Calculated properties

Q: What does transition-state theory on optB88-vdW//r²SCAN+rVV10 give for the reaction HfCl4 → HfCl3* + Cl* at a full inhibitor layer of butylphosphonic acid (bound by BuPO3H2 + OH* → PC4H10O3* + H2O; 3.3 per nm²) on a-HfO2 (6.7 OH/nm²) (at a gas pressure of 10 Pa, in a 1.19 nm² simulation cell) (remark: not checked against measurements; a lower path may exist; from a constrained structure, not a true saddle; one patch of a glass that a learned potential made; the product can fall back, so it assumes a further step that takes 1 s; the top may be a constrained point on the way into the layer; with estimated vibrations)?
A: The log10 of the net turnover frequency in s⁻¹ at 150 °C, neglecting competing reactions is -0.7, the log10 of the net turnover frequency in s⁻¹ at 250 °C, neglecting competing reactions is -2.4 and the log10 of the net turnover frequency in s⁻¹ at 350 °C, neglecting competing reactions is -4.2.